Simulation summary

r2SCAN run on amorphous 3:2:1 indium-gallium-zinc oxide, Zn atom (bonded to 4 O; 2.68 Å from the defect) at interstitial H (charge +1; as a hydroxyl; nearest metals Ga at 2.4 Å, Zn at 2.7 Å, In at 2.7 Å, Ga at 2.8 Å and In at 3.2 Å) (remark: such values missed their lab check; a learned potential made the glass) finished: QCC C_Q for Zn-67 = 22.2 MHz, electric field gradient asymmetry parameter = 0.84
r2SCAN run on Ir (Fm-3m), Si-O pair (Si on Ir's site and O off-centre on a vacant Ir site), 108-site supercell, 4.26 Å apart, on lattice sites 4.72 Å apart, sharing 1 host neighbour, O beside 3 Ir finished: d_min(O-Ir) = 1.99 Å, offset Δr(O) from the lattice site = 1.19 Å
harmonic transition-state theory on RPBE//rev-vdW-DF2 run on Ta(CH3)2(NH)Cl2(ads) → Ta(CH3)2Cl2(ads) + NH(ads) on ε-TaN(10-11) (N termination) (remark: the barrier may be far too high, as the path may not begin at the reactant's lowest pose; only an estimate, as no saddle converged) finished: log10(k_1/s⁻¹), forward step, T = 200 °C = 8.5, log10(k_1/s⁻¹), forward step, T = 300 °C = 9.5, log10(k_1/s⁻¹), forward step, T = 400 °C = 10.2, base-10 logarithm of the per-site reverse rate constant in s⁻¹ at 300 °C and unit coverages = 6.0
TASK on r2SCAN geometries run on O-substituted Si3Ge (P-4m2, 2.08% of Si atoms replaced, dopant density 7.5×10²⁰ cm⁻³), ordered alloy, periodic neutral dopants, site beside 2 Si and 2 Ge, undoped r2SCAN lattice, site symmetry mm2, no SOC (remark: not checked against measurements; the conduction band edge is ill-defined) finished: change in energy on doping of the lowest level arising from the conduction band edge splitting = -0.197 eV, fraction of conduction-band-edge spectral weight in the lowest of the split levels = 26 %, energy shift on doping of the second-lowest component of the split conduction band minimum = 0.306 eV, spectral weight (split conduction band edge, 2nd-lowest level) = 59 %
transition-state theory on r2SCAN+rVV10 run on clean (101) surface of anatase TiO2, ligand transfer O* + MoF6 → O-MoF5* + F*, which hands F to a top Ti atom (originally bonded to 5 O), 1.55 nm² surface cell (remark: not checked against measurements; a barrierless path may exist; a lower path may exist) finished: log10 of the reaction rate per free site (s⁻¹) from the gas at 1 Torr and 150 °C = 4.2, log10 of the reaction rate per free site (s⁻¹) from the gas at 1 Torr and 250 °C = 3.6, log10 of the reaction rate per free site (s⁻¹) from the gas at 1 Torr and 350 °C = 3.3, log10 of the rate constant (s⁻¹) from the adsorbed state at 150 °C = 8.8, log10 of the rate constant (s⁻¹) from the adsorbed state at 250 °C = 9.4, log10 of the rate constant (s⁻¹) from the adsorbed state at 350 °C = 9.8
HSE06 run on an O vacancy with 2 N in place of 2 O beside it near the interface of amorphous HfO2 on amorphous In2O3, 0.6 Å into the amorphous In2O3 from interface 1 (remark: one site in one model) finished: total spin moment in charge state +6 = 0.00 Bohr magnetons
r2SCAN+rVV10 run on unsupported (112) nanosheet comprising 8 cationic layers of t-Hf0.5Zr0.5O2 (P42/nmc), indices in the a, b, c = 3.6, 3.6, 5.2 Å setting, Hf/Zr alternating plane by plane, after adsorption of 5 H2O per side per 37 Å² cell (remark: not checked against measurements; it may have no barrier to the lower form; some molecules are loosely bound and turn easily; sensitive to the arrangement of H; only metastable) finished: mean Bader charge of the cations in cation layer 7 from the higher-vacuum-level face = 2.67 e, mean Bader charge of the cations in cation layer 8 from the higher-vacuum-level face = 2.70 e
transition-state theory with Eckart tunneling on ωB97M-V//ωB97X-D3(BJ) run on gas-phase ligand-exchange reaction Al(CH3)2Cl + SiCl(CH3)3 → Al(CH3)Cl2 + Si(CH3)4 (remark: not checked against measurements) finished: log10 k_HPL at 100 °C (k in cm³/molecule/s) = -27.6, log10 k_HPL at 200 °C (k in cm³/molecule/s) = -25.1, log10 k_HPL at 300 °C (k in cm³/molecule/s) = -23.4, log10 k_HPL at 400 °C (k in cm³/molecule/s) = -22.2
HSE06 run on wurtzite AlN (P63mc), Ga on Al's site next to Li on Al's site, charge -1, spin 1/2, about Cs symmetry, nucleus: Li with 4 N at 1.95 to 2.36 Å, part of the defect, 2.36 Å from the atom with the most spin finished: isotropic HFCC of ⁷Li = -7.21 MHz, dipolar HFCC A_dip of ⁷Li (A∥ = A_iso + 2A_dip) = 2.62 MHz, ⁷Li quadrupole coupling constant (QCC) = -0.41 MHz, asymmetry parameter η = 0.01, spin density integrated over the atom's Voronoi cell = 0.018 electrons, s contribution to the site's PAW-sphere spin magnetisation = -0.001 electrons
r2SCAN+rVV10 run on bare Al(111) surface, band of the bend of CH bonded to two C and Ru (mixed with the bend of CH bonded to two C; the 3rd highest in wavenumber of 6 such; 3 modes per cell) at the reacting site after the step RuCp2 → Ru(C5H5)* + C5H5*, cell area 1.1 nm² (remark: such values missed their lab check in r2SCAN+rVV10; the product may have lower forms) finished: harmonic vibrational frequency of the band's lowest mode = 1062 cm-1, highest harmonic frequency in the band = 1067 cm-1
PBE0-D3(BJ)/SMD//B3LYP-D4 with no outer waters run on aqueous conversion of [Hf(C2O4)2(OH)2(H2O)]²⁻ (pentagonal bipyramidal, singlet, ligand bound by 4 carboxyl O) to [Hf(C2O4)2(OH)2]²⁻ (octahedral, singlet, ligand bound by 4 carboxyl O), balanced by liquid water; ligand, in any protonation state: oxalate (remark: not checked against measurements) finished: standard Gibbs free energy change at 25 °C = -10.0 kJ/mol
r2SCAN run on amorphous 5:1:6 indium-gallium-zinc oxide, O atom (bonded to 2 In and 2 Zn; 3.62 Å from the defect) at two interstitial H from a split H2 (charge 0; as one H on metal and a hydroxyl; the metals nearest to either H are Zn at 1.7 Å, Zn at 1.8 Å, In at 2.7 Å, Zn at 2.7 Å and Zn at 2.7 Å) (remark: such values missed their lab check; a learned potential made the glass) finished: ¹⁷O NMR quadrupolar coupling parameter C_Q = -1.97 MHz, electric field gradient asymmetry parameter = 0.71
r2SCAN + transition-state theory run on interstitial hydrogen in amorphous indium silicon zinc oxide (In:Si:Zn = 3:1:2), N = 145 atoms, sample 5 (remark: a learned potential made the glass; the activation energy is too high, to judge by measurements on In-Ga-Zn oxides) finished: log D (base 10, D in cm²/s) at 100 °C with E_F pinned at the CBM and trapping in the -1 charge state = -17.0, log D (base 10, D in cm²/s) at 200 °C with E_F pinned at the CBM and trapping in the -1 charge state = -13.7, log D (base 10, D in cm²/s) at 300 °C with E_F pinned at the CBM and trapping in the -1 charge state = -11.5, log D (base 10, D in cm²/s) at 400 °C with E_F pinned at the CBM and trapping in the -1 charge state = -10.1
r2SCAN run on Sb-doped Σ5 (310)[001] symmetric tilt grain boundary of bcc Mo, one impurity atom per 0.78 nm² (remark: not checked against measurements) finished: free surface segregation energy E_seg (bulk Mo substitutional reference, as-cleaved solute site, exothermic negative) = -3.39 eV
r2SCAN ΔSCF on r2SCAN+rVV10 geometries run on hydroxylated monoclinic HfO2(001), with 7.6 bridging OH per nm², O atom (bonded to Mo, and to Hf of the surface) of intact adsorbed MoO2Cl2, coverage 0.95 per nm² (remark: not checked against measurements) finished: O 1s core-electron binding energy shift (ΔCEBE) relative to O bound to Mo in an isolated MoO2Cl2 molecule = -2.27 eV, O 1s CLS in the initial-state approximation, relative to O bonded to Mo in isolated MoO2Cl2 molecules = -0.77 eV, O 1s BE shift due to final-state effects, referenced to O bound to Mo in MoO2Cl2 vapor = -1.50 eV
r2SCAN+rVV10 run on fluorinated (111) surface of cubic bixbyite Y2O3, 3.1 F atoms/nm², ligand transfer F* + TiCl4 → Cl* + TiFCl3, which hands Cl to a top Y atom (originally bonded to 3 O and 3 F), 1.94 nm² surface cell (remark: not checked against measurements; the ligand ends on another atom) finished: E_rxn, isolated reactants to isolated products = -0.62 eV
r2SCAN ΔSCF run on orthorhombic Hf0.5Zr0.5O2 between W(001) electrodes with 6.0 more O per nm², O atom (bonded to 1 Si at 1.70 Å, 2 Hf at 2.19 to 2.28 Å and 1 Zr at 2.33 Å; bonded to the added Si; 4.4 Å into the orthorhombic Hf0.5Zr0.5O2 from the electrode's outer plane that the polarization points towards) at Si on Zr's site (3.5 Å into the orthorhombic Hf0.5Zr0.5O2 from the electrode's outer plane that the polarization points towards) in a stack (remark: atoms' shifts narrowly missed their lab check; one small model of the interface; the stack has a lower, rebuilt form; atoms move off their sites; the oxide's binding energies are probably too high) finished: Fermi-level-referenced O 1s binding energy (calibrated with one measured line) = 532.51 eV
PBEsol on HSE06+D3(BJ) geometries run on SiO2 (amorphous) on MoS2 (monolayer), O vacancy (charge +2; 1.8 Å into the amorphous SiO2 from the interface; nearest its centre are O at 1.9 Å, O at 2.4 Å and Si at 2.6 Å) in a stack (remark: atoms' shifts narrowly missed their lab check; one small model of the interface; includes a wider rearrangement of the stack) finished: defect-induced S 2p BE shift in the initial-state approximation (one atom, 3.6 Å from the defect center) = 1.77 eV, defect-induced O 1s BE shift in the initial-state approximation (one atom, 3.7 Å from the defect center) = 1.86 eV, defect-induced S 2p BE shift in the initial-state approximation (one atom, 3.8 Å from the defect center) = 0.70 eV, defect-induced O 1s BE shift in the initial-state approximation (one atom, 4.1 Å from the defect center) = 1.32 eV, defect-induced O 1s BE shift in the initial-state approximation (one atom, 4.2 Å from the defect center) = 1.14 eV
rev-vdW-DF2 run on Al(CH3)2ClI on the Al/Cu-terminated η2-CuAl(001) surface, with a the longest and b the shortest cell axis finished: smallest bond length between Cl of the adsorbate and Al of the surface = 2.38 Å, smallest bond length between I of the adsorbate and Al of the surface = 2.79 Å, longest Al-C bond length in the adsorbate = 1.96 Å, Al–Cl bond length in the adsorbate = 2.32 Å, Al–I bond length in the adsorbate = 2.73 Å
optB86b-vdW on r2SCAN geometries run on RuSi (Pm-3m), Na on Si's site (remark: not checked against measurements; may not be converged with the cell's size) finished: solution energy of Na relative to bulk Na and bulk Si = 1.35 eV
HSE06-D3(BJ)//r2SCAN+rVV10 run on α-cristobalite SiO2(101) with 4.9 single silanols per nm², etch step (*O)SiF3 + HCl(g) + NH3(g) → *OH + NH3(g) + SiClF3(g) (HCl breaking the last Si-O back bond, with NH3 as the proton's relay; once the site has reacted with 2 HF), 1.63 nm² cell (remark: r2SCAN+rVV10 missed its lab check on barriers; a higher saddle may lie on the way; a proton is already shared or passed in the adsorbed state; the saddle covers only a later part of the step) finished: E_act (adsorbed reactants → TS) = 1.62 eV
r2SCAN on HSE06 geometries run on α-Al2O3 (R-3c), Au on the Al site, charge +1, spin 1/2, about C1 symmetry, nucleus: O with 3 Al at 1.82 to 1.95 Å and 1 Au at 2.10 Å, 2.1 Å from the atom with the most spin finished: C_Q(¹⁷O) = -3.97 MHz, spin density integrated over the atom's Voronoi cell = 0.210 electrons
r2SCAN run on a-Ga-Zn-O (Ga:Zn = 1:2) containing an O_i defect, site whose relaxed q = 0 state is a peroxy group, bonds in Å: first O to Ga 1.89 and Zn 1.98, second O to Zn 1.96 and 1.98 (remark: a learned potential made the glass; not checked against measurements, and a related check on crystals missed; a single hole may be bound too weakly; one site in one model; includes a lasting rearrangement of the glass; a lower form of another sort isn't counted) finished: correlation energy U = -0.22 eV
r2SCAN molecular dynamics run on (100) surface of TiN, bare before 8.4 N per nm² were replaced by O, recoil ejection of TiO3 from the surface, E_kick = 23.21 eV away from the surface along its normal, on TiO3 as a whole incl. bridging ligands, single run, 2 Ti-N and 12 O-Ti anchoring bonds, Ti 0.36 Å below the topmost atom, 0.71 nm² cell, 0 K, fragment tracked as kicked atoms with attached ligands, dissociated ones removed finished: restoring (binding) force on the ejecting fragment at 80.59 fs = 3.29 eV/Å, restoring (binding) force on the ejecting fragment at 104.56 fs = 3.71 eV/Å, restoring (binding) force on the ejecting fragment at 167.63 fs = 0.34 eV/Å, restoring (binding) force on the ejecting fragment at 170.15 fs = 0.29 eV/Å, restoring (binding) force on the ejecting fragment at 199.08 fs = 0.23 eV/Å